compound; space group; case; functional; result
TaCo2; No. 227; -1% biaxial strain in the (111) plane; EAM (force field); "energy relative to the unstrained cell 2.633 meV/atom; mean in-plane stress, positive in tension -3.304 GPa"
ordered Sc0.5In0.5N; No. 141; -; PET-OMAD-S (machine-learned potential); "shear modulus (Hill average) 108.7 GPa; Young's modulus (Hill average) 271.2 GPa; elastic constant C11 292.0 GPa; elastic constant C12 104.8 GPa; elastic constant C13 127.3 GPa; elastic constant C33 312.1 GPa"